| compound | space group | case | functional | remark | result |
|---|---|---|---|---|---|
| PO on the Al/Ni-terminated (110) surface of NiAl | - | - | rev-vdW-DF2 | - | q_Bader(ads) -0.83 e; work function shift on adsorption at 1 adsorbate per 0.94 nm² 0.27 eV; wavenumber of the stiffest harmonic adsorbate mode 761 cm⁻¹ |
| a-In-Ga-O (cation ratio In:Ga = 1:5) | - | O atom (bonded to 3 Ga at 1.86 to 1.91 Å), defect-free, quenched sample 1 | r²SCAN | such values missed their lab check; a learned potential made the glass | nuclear quadrupole coupling constant C_Q of ¹⁷O 4.53 MHz; η (EFG) 0.49 |
| InAs | #216 | in tension along [111], other stresses relaxed | PBEsol | - | true tensile stress at 15% strain 10.1 GPa; true tensile stress at 17.5% strain 10.3 GPa; true tensile stress at 18.8% strain 10.2 GPa; true tensile stress at 20% strain 9.88 GPa |
| amorphous Al2O3 with 7.2 OH per nm² | - | H2 adsorbed on a full inhibitor layer of benzotriazole (bound by benzotriazole + OH* → C6H4N3* + H2O; 3.6 per nm²), 1.11 nm² cell, gas at 10 Pa | transition-state theory on r2SCAN+rVV10 | this method missed its lab check on layers' densities and losses; includes a surface proton's move; one patch of a glass that a learned potential made; the slab has a lower form | log10(equilibrium coverage) of the molecularly adsorbed species at 250 °C, as a fraction of sites and with reactions neglected -8.0 |
| a-InGaZnO4 (low density, 5.24 g/cc) | - | hydroxyl's O at interstitial H (charge -1; with two electrons trapped on metals) | HSE06 on r2SCAN geometries | such values missed their lab check; a learned potential made the glass; some sites may ionize in a larger cell; some sites aren't minima in HSE06; most sites include a lasting rearrangement of the glass; most sites are probably less stable than at charge +1 | size of the quadrupole coupling C_Q of ¹⁷O (mean over the 3 sites where it's bonded to 3 In) 5.51 MHz; mean magnitude of the ¹⁷O quadrupolar coupling constant C_Q over the 6 sites coordinated by 1 In and 1 Ga 6.25 MHz; mean magnitude of the ¹⁷O quadrupolar coupling constant C_Q over the 6 sites coordinated by 1 In and 1 Zn 6.59 MHz; mean magnitude of the ¹⁷O quadrupolar coupling constant C_Q over the 3 sites coordinated by 1 In and 2 Zn 5.88 MHz |
| monoclinic ZrO2 | P21/c | interstitial C, charge +2 | r²SCAN | such values missed their lab check, which had only other elements | initial-state Zr 3d BE shift vs. pristine bulk (one atom, 2.4 Å from defect center) 0.06 eV; initial-state Zr 3d BE shift vs. pristine bulk (one atom, 2.6 Å from defect center) 0.65 eV; initial-state Zr 3d BE shift vs. pristine bulk (one atom, 2.9 Å from defect center) 0.49 eV; initial-state Zr 3d BE shift vs. pristine bulk (one atom, 3.0 Å from defect center) 0.48 eV; mean initial-state Zr 3d binding energy shift of 2 atoms at 3.3 Å from the defect centre, relative to the pristine crystal 0.56 eV |
| bare TiN(100) | - | N atom (bonded to 2 C and Hf, and to Ti of the surface; N-C 1.46 to 1.47 Å, N-Hf 2.20 Å, N-surface Ti 2.29 Å; one of 2 alike) of intact adsorbed Hf(NMe2)4, coverage 0.86 per nm² | RPBE ΔSCF on r2SCAN+rVV10 geometries | not checked against measurements; the hole is probably overscreened in this small cell | chemical shift of the nitrogen 1s binding energy relative to N with 2 C and one Hf as neighbours in TDMAH vapour, with the surface's pre-adsorption work function added -1.13 eV |
| N on O's site in amorphous In-Ga-Zn oxide (In:Ga:Zn = 2:1:3) | - | at an O site originally bonded to Zn at 1.88 Å, Zn at 1.92 Å, In at 2.04 Å, Fermi level at the conduction band minimum, against ½N2 and ½O2 | HSE06 (relaxed in HSE06) | a learned potential made the glass; not checked against measurements, and a related check on crystals missed; one site in one model | formation energy in charge state 0 4.46 eV; formation energy in charge state -1 4.29 eV |
| Cu (111), bare | - | reaction Hf(NMe2)4 → C8H23HfN4* + H* (by C-H scission; Hf(NMe2)4 = tetrakis(dimethylamido)hafnium) at a full inhibitor layer of 1,3-dimethylimidazol-2-ylidene (bound by IMe → C5H7N2* + ½ H2; 3.4 per nm²), less one molecule per cell,, 1.48 nm² cell, gas at 10 Pa | transition-state theory on optB88-vdW//r2SCAN+rVV10 | not checked against measurements; a product has no bond to the surface, and might desorb; from a constrained structure, not a true saddle; its electronic state is in doubt; the inhibitors move aside, over an unknown barrier; with estimated vibrations | log10(k_−1/s⁻¹) for the reverse step at 250 °C 10.8 |
| fragmentation pathway [Ta(CF3)Cl4]⁺ → Ta(CF3)Cl3 + [Cl]⁺ (gas phase) | - | - | ωB97M-V//ωB97X-D3(BJ) | not checked against measurements | reaction energy for dissociation at 0 K 7.48 eV |
| aqueous cleavage of the Si-Si bond of SiH3-SiH3 (a cluster model of silicon) by water (helped by ethylenediamine) | - | 3 further explicit waters, etchant at 1 mol/L, associative path | PBE0-D3(BJ)/SMD//B3LYP-D4 | this method missed its lab check | free energy of TS4 (2 hydrogen transfers) relative to the isolated reactants at 25 °C 62.4 kJ mol⁻¹; free energy of the product complex with respect to the isolated reactants at 25 °C -43.6 kJ mol⁻¹ |
| the gas-phase reaction BiCl2(NEt2) → BiCl2 + NEt2 | - | - | a collision-limit estimate on PBE0-D3(BJ) | not checked against measurements | log₁₀ of the upper-bound high-pressure-limit rate coefficient in s⁻¹ at 200 °C 0.0; log₁₀ of the upper-bound high-pressure-limit rate coefficient in s⁻¹ at 300 °C 3.5; log₁₀ of the upper-bound high-pressure-limit rate coefficient in s⁻¹ at 400 °C 5.9 |
| β-Si3N4(0001) with NH2 and NH coverages of 6.0 and 6.0 nm⁻² | - | etch step (*N)SnF3 + H2O(g) → *NH + SnF3(OH)(g) (H2O breaking the last Sn-N back bond; once the site has reacted with 2 HF; Sn in place of the reacting Si atom; the site also has a dative bond to *NH; the site also has a dative bond to *NH2), 1.50 nm² cell | transition-state theory on rev-vdW-DF2//r2SCAN+rVV10 | r2SCAN+rVV10 missed its lab check on barriers; the products lie above the transition state | log10 of the rate of passage through the TS in s⁻¹ per free site from the gas-phase reactant at 1 Torr and 25 °C -10.7; log10 of the rate of passage through the TS in s⁻¹ per free site from the gas-phase reactant at 1 Torr and 250 °C -5.3; log10 of the rate of passage through the TS in s⁻¹ per free site from the gas-phase reactant at 1 Torr and 600 °C -2.2; log10 of the rate constant in s⁻¹ for reaction from the adsorbed state at 25 °C -8.1; log10 of the rate constant in s⁻¹ for reaction from the adsorbed state at 250 °C 0.5; log10 of the rate constant in s⁻¹ for reaction from the adsorbed state at 600 °C 5.2 |
| POF3 adsorbed on Ir(111) | - | - | rev-vdW-DF2 | - | shortest interfacial O–Ir bond, adsorbate O to surface Ir 2.12 Å; shortest interfacial P–Ir bond, adsorbate P to surface Ir 2.30 Å; adsorbate O–P bond length 1.82 Å; longest P–F bond in the adsorbed species 1.63 Å |
| pair of neutral N and Kr atoms in vacuum | - | lowest electronic state found, spin-unrestricted | scalar-relativistic r2SCAN | - | difference between the numbers of majority- and minority-spin electrons at 3 Å 3; difference between the numbers of majority- and minority-spin electrons at 3.25 Å 3 |
| cyclo[C(CH2CH3)(SiCl3)CHCHCHCH]* on Si-terminated NiSi2(111) | - | - | detailed balance with unit sticking on optB88-vdW//rev-vdW-DF2 | the same calculation in rev-vdW-DF2 missed its lab check on binding energies | log10 of the desorption rate constant in s⁻¹ at 200 °C 8.4; log10 of the desorption rate constant in s⁻¹ at 300 °C 10.3; log10 of the desorption rate constant in s⁻¹ at 400 °C 11.5 |
| amorphous In-Ga-Zn oxide (In:Ga:Zn = 1:1:2) | - | Zn atom (neighbours O at 1.90, 1.92, 2.02 and 2.15 Å; nearest metal Zn at 2.92 Å; 2.46 Å from the defect) at interstitial H (charge +1; as a hydroxyl; nearest metals Zn at 2.3 Å, Zn at 2.5 Å, Ga at 2.5 Å, In at 2.9 Å and Ga at 3.0 Å) | HSE06 ΔSCF on r2SCAN geometries | not checked against measurements; a learned potential made the glass; without the cell's charged background, about 0.2 eV higher per unit of positive charge | Zn 2p chemical shift in binding energy, referenced to the average of all Zn sites in the defect-free film 0.35 eV |
| gas-phase dissociative electron attachment e⁻ + Ir(MeCp) → Ir + MeCp⁻ | - | - | r2SCAN-D4//ωB97X-D3(BJ) | not checked against measurements; includes a large, rough spin-orbit shift | Eth (thermochemical, 0 K) 1.49 eV |
| one H atom captured in an O vacancy in a-InGaZnO_x (In:Ga:Zn = 1:3:2) | - | mean over sites | HSE06 + transition-state theory with r2SCAN prefactors | a learned potential made the glass; not checked against measurements | lg(k/s⁻¹) at 100 °C of the lowest-barrier reaction turning metal-bound H into hydroxyl, q = +1 -2.5; lg(k/s⁻¹) at 250 °C of the lowest-barrier reaction turning metal-bound H into hydroxyl, q = +1 2.0; lg(k/s⁻¹) at 400 °C of the lowest-barrier reaction turning metal-bound H into hydroxyl, q = +1 4.5 |
| reaction AlCpCl* → Al(Cp)* + Cl* on Al-terminated θ-CuAl2(001) | - | - | r2SCAN+rVV10//rev-vdW-DF2 | the same calculation in rev-vdW-DF2 missed its lab check | intrinsic activation energy of the surface step, from the adsorbed reactant 0.46 eV |
| a-HfO2 (6.7 OH/nm²) | - | inhibitor layer of methanethiol (bound by MeSH + OH* → CH3S* + H2O), 1.19 nm² cell | optB88-vdW//r2SCAN+rVV10 | r2SCAN+rVV10 missed its lab check on layers' densities and losses; one patch of a glass that a learned potential made | saturated surface coverage, with filling stopped when sites run out or the energy gain per further molecule is more than 0.5 eV below that of the first 3.3 molecules per nm² |
| Dy-substituted Pbca Hf0.5Zr0.5O2 (antipolar orthorhombic), Dy/(all cations) = 6.25%, compensating O vacancy site fraction = 1.56% | - | stress-free, one quasi-random Hf15Zr15Dy2O63 cell | LDA | not checked against measurements | energy above the polar orthorhombic phase (Pca2_1) -11.9 meV per formula unit |
| α-cristobalite SiO2(101) with 4.9 single silanols per nm² | - | etch step (*O)2ZrF2 + H2O(g) → (*O)ZrF2(OH)···*OH (H2O adding across the Zr-O back bond; once the site has reacted with 1 HF; Zr in place of the reacting Si atom; the site also has a dative bond to *OH), 1.63 nm² cell | r2SCAN+rVV10 | - | calculated energy gap Eg of the thin slab with its surface states prior to the reaction 6.18 eV; calculated Eg of the thin slab at the TS, surface states included 6.02 eV; calculated thin-slab band gap including surface states with the products adsorbed 6.07 eV |
| bare Mo(110) | - | reaction C4H11OSi* + H2 → SiMe3(OMe) + H* at a full inhibitor layer of methoxytrimethylsilane (bound by SiMe3(OMe) → SiC4H11O* + ½ H2; 2.6 per nm²), 1.54 nm² cell | r2SCAN+rVV10 | this method missed its lab check on layers' densities and losses; a barrierless path may exist; a higher saddle may lie on the way; a lower path may exist; the saddle covers only part of the step | apparent barrier (transition state vs. separated reactants) 0.07 eV; max ΔE‡ from a minimum on the path 1.71 eV |
| pair of neutral Ne and W atoms in vacuum | - | lowest electronic state found, the interaction energy over the bare nuclei's repulsion | scalar-relativistic r2SCAN | not checked against measurements; lacks spin-orbit coupling, which matters here | screening function at an interatomic distance of 1.4 Å 0.00183; screening function at an interatomic distance of 1.5 Å 0.00126; screening function at an interatomic distance of 1.6 Å 0.000884; screening function at an interatomic distance of 1.8 Å 0.000488; screening function at an interatomic distance of 2 Å 0.000296; screening function at an interatomic distance of 2.2 Å 0.000166 |
| monoclinic Ga2O3 (β phase, C2/m) with a substitutional In density of 9.5×10²⁰/cm³ (2.5% of the Ga lattice sites) | - | periodic array of neutral dopants, site beside 6 O, at the undoped r2SCAN lattice, no spin-orbit coupling | r²SCAN | not checked against measurements | no. of free carriers per dopant (host conduction or valence band) 0.00 |
| 4H-SiC | - | point defect Sc_C, 4H polytype, hexagonal (h) C site, charge +1, Sc relaxed off the site, like an interstitial beside a vacancy, no free-carrier scattering, 1e20 defects/cm³ | HSE06 (partly with r2SCAN force constants) + T-matrix and Boltzmann transport | the same calculation in r2SCAN missed its lab check on dopants that give free carriers; from a small supercell, whose images affect the defect strongly | average phonon-defect scattering rate at 2 THz due to the mass difference only 0.10 ns⁻¹; average phonon-defect scattering rate at 3 THz due to the mass difference only 0.59 ns⁻¹; average phonon-defect scattering rate at 4 THz due to the mass difference only 2.3 ns⁻¹; average phonon-defect scattering rate at 6 THz due to the mass difference only 22 ns⁻¹; average phonon-defect scattering rate at 8 THz due to the mass difference only 92 ns⁻¹; average phonon-defect scattering rate at 12 THz due to the mass difference only 35 ns⁻¹ |
| bixbyite In2O3 | #206 | Al_In–N_O pair, in its lowest form at each charge | HSE06 | the supercell may bias an open shell's anisotropy; not checked against measurements | minimum principal component of the elastic dipole tensor, charge state +2, Fermi level at the valence band maximum (positive for expansion) -7.6 eV; middle of the three eigenvalues of the elastic dipole P, charge state q = +2, Fermi level pinned at the VBM, P > 0 for expansion -3.1 eV; highest elastic dipole principal value for the defect with charge +2, Fermi level at the top of the valence band (expansion positive) 5.3 eV |
| 5-layer stack of WS2 in AbA BcB AbA BcB CbC stacking | - | sites lettered from the bottom, anions in capitals | optB86b-vdW | not checked against measurements | average electrostatic potential at the atoms of layer 2 relative to those of layer 1 (layers numbered from the bottom) -48.8 mV; average electrostatic potential at the atoms of layer 3 relative to those of layer 2 (layers numbered from the bottom) 56.4 mV; average electrostatic potential at the atoms of layer 4 relative to those of layer 3 (layers numbered from the bottom) -57.3 mV; average electrostatic potential at the atoms of layer 5 relative to those of layer 4 (layers numbered from the bottom) -7.9 mV |
| an O vacancy near the interface of SiO2 on the polar faces of 4H-SiC | - | 3.8 Å into the amorphous SiO2 from interface 2, the C face, (000-1), of 4H-SiC against SiO2, at a site bonded to 2 Si | r²SCAN | one site in one model; a metastable level in HSE06; the same calculation in HSE06 missed its lab check | position of the +2/+1 charge transition level relative to the valence-band maximum of 4H-SiC 1.55 eV; position of the +1/0 charge transition level relative to the valence-band maximum of 4H-SiC 0.34 eV |
| gas-phase dissociation Se(NH2)(OiPr) → Se(OiPr) + NH2 | - | - | B2GP-PLYP-D3(BJ)//ωB97X-D3(BJ) | not checked against measurements | bond dissociation energy at 0 K 2.48 eV |
| bare (110)-oriented tantalum surface | - | surface Ta atom (bonded to H and 10 Ta, and to Cl of the adsorbate; 0.1 Å above the adsorbate-free surface's top heavy atom) beside reacted HCl (split into Cl (on Ta) and H (on Ta)), coverage 0.81 per nm² | r2SCAN on r2SCAN+rVV10 geometries | other products may be lower | ground-state Bader charge of Ta 0.30 e; net Bader charge of the core-ionized tantalum atom, core-hole charge included -0.40 e |